Simulation summary

We ran r2SCAN+rVV10 and r2SCAN on Bi1 Cs3 O3 in No. 198 and found that its elastic constant C11 is 28.1 GPa, its elastic constant C12 is 17.7 GPa and its elastic constant C44 is 10.7 GPa. We ran r2SCAN+rVV10 and r2SCAN on InGeAsS in P3m1 and found that its elastic constant C11 is 106 GPa, its elastic constant C12 is 26.3 GPa, its elastic constant C13 is 15.4 GPa, its elastic constant C33 is 27.4 GPa, its elastic constant C44 is 12.4 GPa and its elastic constant C14 is -7.4 GPa. We ran r2SCAN+U and HSE06 on Fe1 O5 P1 Zn1 in No. 9 and found that its elastic constant C11 is 157 GPa, its elastic constant C12 is 88.7 GPa, its elastic constant C13 is 81.7 GPa, its elastic constant C22 is 319 GPa, its elastic constant C23 is 122 GPa and its elastic constant C33 is 169 GPa. We ran r2SCAN meta-GGA on α-La2WO6 and found that its elastic constant C11 is 196 GPa, its elastic constant C12 is 97.6 GPa, its elastic constant C13 is 85.3 GPa, its elastic constant C22 is 204 GPa, its elastic constant C23 is 100 GPa and its elastic constant C33 is 199 GPa. We ran r2SCAN and HSE06 on Ca4 O19 Ru6 in No. 197 and found that its elastic constant C11 is 211 GPa, its elastic constant C12 is 54.6 GPa and its elastic constant C44 is 21.2 GPa. When Bi2 Pt4 Sb2 Ti3 in No. 121 is calculated with r2SCAN meta-GGA, the elastic constant C11 is 172 GPa, the elastic constant C12 is 105 GPa, the elastic constant C13 is 101 GPa, the elastic constant C33 is 166 GPa, the elastic constant C44 is 51.6 GPa and the elastic constant C66 is 58.9 GPa. We ran r2SCAN meta-GGA on Hf3 O8 Sn1 in No. 3 and found that its elastic constant C44 is 64.2 GPa, its elastic constant C55 is 109 GPa, its elastic constant C66 is 110 GPa, its elastic constant C15 is -2.4 GPa, its elastic constant C25 is -13.7 GPa and its elastic constant C35 is -3.8 GPa. When Ag1 S2 Y1 in No. 113 is calculated with r2SCAN meta-GGA, the elastic constant C11 is 111 GPa, the elastic constant C12 is 58.7 GPa, the elastic constant C13 is 50.5 GPa, the elastic constant C33 is 100 GPa, the elastic constant C44 is 32.2 GPa and the elastic constant C66 is 47.7 GPa. We ran r2SCAN+rVV10 and r2SCAN on Ge1 Hf1 Te4 in No. 36 and found that its elastic constant C11 is 92.5 GPa, its elastic constant C12 is 14.8 GPa, its elastic constant C13 is 14.7 GPa, its elastic constant C22 is 31.3 GPa, its elastic constant C23 is 14.7 GPa and its elastic constant C33 is 77.5 GPa. When C3H3MnNaO6 in P213 is calculated with r2SCAN+U+rVV10 and HSE06, the elastic constant C11 is 36.5 GPa, the elastic constant C12 is 5.8 GPa and the elastic constant C44 is 8.4 GPa. When BGO (bismuth orthogermanate) is calculated with r2SCAN meta-GGA, the elastic constant C11 is 121 GPa, the elastic constant C12 is 25.9 GPa and the elastic constant C44 is 44.0 GPa. Measurements on Bi4Ge3O12 (I-43d) find a C11 of 115.8 GPa (single crystal, 298 K), a C12 of 27 GPa (single crystal, 298 K) and a C44 of 43.6 GPa (single crystal, 298 K). We ran r2SCAN+U and HSE06 on Mg1 O8 V4 in No. 6 and found that its elastic constant C11 is 246 GPa, its elastic constant C12 is 103 GPa, its elastic constant C13 is 121 GPa, its elastic constant C22 is 290 GPa, its elastic constant C23 is 83.6 GPa and its elastic constant C33 is 210 GPa. We ran r2SCAN meta-GGA on Li7 O6 Ta1 in No. 146 and found that its elastic constant C11 is 173 GPa, its elastic constant C12 is 62.8 GPa, its elastic constant C13 is 66.7 GPa, its elastic constant C33 is 194 GPa, its elastic constant C44 is 82.0 GPa and its elastic constant C14 is 9.5 GPa. When silicon(IV) selenide in No. 122 is calculated with r2SCAN+rVV10 and r2SCAN, the elastic constant C11 is 53.0 GPa, the elastic constant C12 is -0.5 GPa, the elastic constant C13 is 27.8 GPa, the elastic constant C33 is 46.5 GPa, the elastic constant C44 is 33.4 GPa and the elastic constant C66 is 14.1 GPa. When K2 O8 V3 in No. 100 is calculated with r2SCAN+U and HSE06, the elastic constant C11 is 122 GPa, the elastic constant C12 is 60.6 GPa, the elastic constant C13 is 21.5 GPa, the elastic constant C33 is 30.8 GPa, the elastic constant C44 is 9.2 GPa and the elastic constant C66 is 41.9 GPa. When alpha-copper dinitrate is calculated with r2SCAN and HSE06, the elastic constant C11 is 67.4 GPa, the elastic constant C12 is 10.6 GPa, the elastic constant C13 is -6.1 GPa, the elastic constant C22 is 30.5 GPa, the elastic constant C23 is 11.4 GPa and the elastic constant C33 is 27.9 GPa. When F2 Hg3 S2 in No. 199 is calculated with r2SCAN meta-GGA, the elastic constant C11 is 72.6 GPa, the elastic constant C12 is 23.1 GPa and the elastic constant C44 is 5.1 GPa. When Al4 Ba1 Se7 in No. 7 is calculated with r2SCAN+rVV10 and r2SCAN, the elastic constant C44 is 8.3 GPa, the elastic constant C55 is 22.5 GPa, the elastic constant C66 is 18.3 GPa, the elastic constant C15 is -0.2 GPa, the elastic constant C25 is 0.6 GPa and the elastic constant C35 is -0.6 GPa. When minyulite (KAl2(PO4)2(OH)·4H2O) is calculated with r2SCAN+rVV10 and r2SCAN, the elastic constant C11 is 116 GPa, the elastic constant C12 is 55.3 GPa, the elastic constant C13 is 17.7 GPa, the elastic constant C22 is 134 GPa, the elastic constant C23 is 37.8 GPa and the elastic constant C33 is 97.6 GPa. We ran r2SCAN meta-GGA on CuAlGeSe4 in I-4 and found that its elastic constant C16 is 0.1 GPa. We ran r2SCAN meta-GGA on NbIrSn in F-43m and found that its elastic constant C11 is 285 GPa, its elastic constant C12 is 139 GPa and its elastic constant C44 is 82.3 GPa. When Ba3 P4 in No. 43 is calculated with r2SCAN+rVV10 and r2SCAN, the elastic constant C11 is 65.7 GPa, the elastic constant C12 is 27.3 GPa, the elastic constant C13 is 22.2 GPa, the elastic constant C22 is 55.7 GPa, the elastic constant C23 is 29.9 GPa and the elastic constant C33 is 80.7 GPa. We ran r2SCAN+rVV10 and r2SCAN on Ba4 Br6 O1 in No. 186 and found that its elastic constant C11 is 52.8 GPa, its elastic constant C12 is 25.3 GPa, its elastic constant C13 is 22.3 GPa, its elastic constant C33 is 39.6 GPa and its elastic constant C44 is 11.9 GPa. We ran r2SCAN+rVV10 and r2SCAN on Mg2Cd2Te3Se in C2 and found that its elastic constant C11 is 62.2 GPa, its elastic constant C12 is 38.0 GPa, its elastic constant C13 is 30.2 GPa, its elastic constant C22 is 53.8 GPa, its elastic constant C23 is 37.5 GPa and its elastic constant C33 is 60.6 GPa. We ran r2SCAN meta-GGA on F2 O1 Te1 in No. 4 and found that its elastic constant C44 is 21.5 GPa, its elastic constant C55 is 8.6 GPa, its elastic constant C66 is 37.1 GPa, its elastic constant C15 is 3.7 GPa, its elastic constant C25 is -2.8 GPa and its elastic constant C35 is 6.7 GPa. When Bi1 Mg1 P1 Sr2 in No. 36 is calculated with r2SCAN+rVV10 and r2SCAN, the elastic constant C44 is 23.9 GPa, the elastic constant C55 is 30.3 GPa and the elastic constant C66 is 25.6 GPa. When AgCuGa2Te2Se2 in C2 is calculated with r2SCAN+rVV10 and r2SCAN, the elastic constant C44 is 28.1 GPa, the elastic constant C55 is 14.6 GPa, the elastic constant C66 is 30.4 GPa, the elastic constant C15 is 0.6 GPa, the elastic constant C25 is 0.8 GPa and the elastic constant C35 is 0.5 GPa. We ran r2SCAN meta-GGA on Ba1 O6 Si1 Te1 in No. 149 and found that its elastic constant C11 is 262 GPa, its elastic constant C12 is 104 GPa, its elastic constant C13 is 55.7 GPa, its elastic constant C33 is 152 GPa, its elastic constant C44 is 40.7 GPa and its elastic constant C15 is -20.3 GPa. When caesium dithionate in No. 186 is calculated with r2SCAN meta-GGA, the elastic constant C11 is 32.8 GPa, the elastic constant C12 is 16.7 GPa, the elastic constant C13 is 8.0 GPa, the elastic constant C33 is 15.3 GPa and the elastic constant C44 is 9.0 GPa. When PZT 75/25 in No. 8 is calculated with r2SCAN meta-GGA, the elastic constant C46 is 15.7 GPa. When Sr2FeAl3O8 in P21 is calculated with r2SCAN+U and HSE06, the elastic constant C46 is 1.0 GPa. When YWO4 in C2 is calculated with r2SCAN+U and HSE06, the elastic constant C46 is -8.9 GPa.